formula, space group, functional, computed bandgap [eV]
Ca5Te3O14, Cmce, DD-r2SCANH with spin-orbit coupling, 5.10